First-principles data

## splitting of surface-bound AlO into adsorbed aluminum and oxygen atoms on Mo(111)
r2SCAN+rVV10//rev-vdW-DF2 results
remark: this method puts whole depositions too far uphill
reaction energy E_rxn, non-interacting separate adsorbates: 0.01 eV

## reaction of adsorbed cyclo[CCHCHCHCHCH] with adsorbed O to adsorbed cyclo[CCCHCHCHCH] and OH on Ir(111)
r2SCAN+rVV10//rev-vdW-DF2 results
remark: not checked against measurements
reaction energy E_rxn, non-interacting separate adsorbates: 0.66 eV

## TiN(111) capped by 1 ML O in the next-layer N positions, with one in three O bearing H, reaction O-H* + HfCp(NMe2)3 → O-Hf(C5H5)(NMe2)2* + HNMe2 (with further changes of bonds; HfCp(NMe2)3 = (cyclopentadienyl)tris(dimethylamido)hafnium), lateral cell area: 0.93 nm²
optB88-vdW//r2SCAN+rVV10 results
remark: not checked against measurements; other bonds change too; the gaseous product is hardly bound there
adsorbed-product state energy with respect to the isolated reactants: -2.34 eV

## Langmuir–Hinshelwood step H2O* + O* → 2 OH* on the Si termination of CoSi2(111)
r2SCAN+rVV10//rev-vdW-DF2 results
remark: not checked against measurements
reaction energy E_rxn, non-interacting separate adsorbates: -1.07 eV

## Rh(111) with 9.1 F/nm² on the terrace, etch step *RhF + *F → RhF2(g) (the Rh is an adatom, and takes F from the terrace), lateral cell area of 0.99 nm²
r2SCAN+rVV10 results
remark: not checked against measurements; another form of the site takes a further ligand with no barrier; r2SCAN+rVV10's magnetism here may be an artefact
energy of reaction to the adsorbed products, desorption energy not included: -1.09 eV

## model SiOCH: methylated a-SiO2, 2.8 Si-CH3 nm⁻², 1.4 OH nm⁻², reaction AlH3(NMe3) → AlH3* + NMe3 (AlH3(NMe3) = trihydrido(trimethylamine)aluminium), lateral cell area: 1.45 nm²
rev-vdW-DF2//r2SCAN+rVV10 results
remark: not checked against measurements; one patch of a glass that a learned potential made; the slab may have a lower form
adsorbed-product state energy with respect to the isolated reactants: -0.11 eV
reaction energy between isolated reactants and isolated products: 0.39 eV
desorption energy E_des of the gas-phase product: 0.50 eV

## Ti(C6H6)2 dissociation into Ti(C6H6) and C6H6 on the Al-terminated (110) surface of γ-TiAl
rev-vdW-DF2 results
remark: this method puts whole depositions too far uphill
reaction energy E_rxn, non-interacting separate adsorbates: -1.50 eV

## cyclo[CH(SiCl)CHCHCHCH](a) → cyclo[CH(Si)CHCHCHCH](a) + Cl(a) step on a TaSi2(10-12) slab with Si termination
rev-vdW-DF2 results
remark: not checked against measurements
reaction energy E_rxn, non-interacting separate adsorbates: -0.50 eV

## elementary step AlHF* → AlF* + H* at the Al/Rh-terminated (110) surface of RhAl
optB88-vdW//rev-vdW-DF2 results
remark: this method puts whole depositions too far uphill; a bond is so stretched that an adsorbate may be little more than its pieces
reaction energy E_rxn, non-interacting separate adsorbates: -0.14 eV

## the reaction SiCl3N(C(CH3)(NCH3))(CH3)* → SiCl2N(C(CH3)(NCH3))(CH3)* + Cl* on Si-terminated MnP-type RhSi(011) (axes b < a < c)
optB88-vdW//rev-vdW-DF2 results
remark: not checked against measurements; a lower, chelated state may have been missed
reaction energy E_rxn, non-interacting separate adsorbates: -1.70 eV

## bare β-Si3N4(0001), reaction ZnEt2 → ZnEt* + Et* (dissociative adsorption), periodic cell with a 1.50 nm² cross section
RPBE//r2SCAN+rVV10 results
remark: not checked against measurements
ΔE from reactants at infinite separation to product: -2.57 eV
reaction energy (from the separated reactants to the product, at the best site found): -2.36 eV

## Al(C2H5)I* dissociation into AlI* and C2H5* on the Al-terminated θ-CuAl2(001) surface
RPBE//rev-vdW-DF2 results
remark: this method puts whole depositions too far uphill
reaction energy E_rxn, non-interacting separate adsorbates: 0.22 eV

## the reaction CH3C(CH2)CH3* → CH3C(CH2)CH2* + H* on N-terminated ε-TaN(10-11)
RPBE//rev-vdW-DF2 results
remark: not checked against measurements
reaction energy E_rxn, non-interacting separate adsorbates: -0.52 eV

## amorphous MoO3, OH coverage 4.1 nm⁻² (native MoOx model), reaction Hf(MeCp)2Me(OMe) → Hf(MeCp)2(OMe)* + Me* (Hf(MeCp)2Me(OMe) = methoxo(methyl)bis(methylcyclopentadienyl)hafnium), lateral cell area: 1.46 nm²
rev-vdW-DF2//r2SCAN+rVV10 results
remark: not checked against measurements; one patch of a glass that a learned potential made
adsorbed-product state energy with respect to the isolated reactants: -1.85 eV

## reaction SiHCl* → SiCl* + H* on Ru/Si-terminated CsCl-type RuSi(110)
RPBE//rev-vdW-DF2 results
remark: not checked against measurements
reaction energy E_rxn, non-interacting separate adsorbates: 0.02 eV

## the reaction CH3CH2I* → C2H5* + I* on Ni(111)
rev-vdW-DF2 results
remark: not checked against measurements
reaction energy E_rxn, non-interacting separate adsorbates: -1.13 eV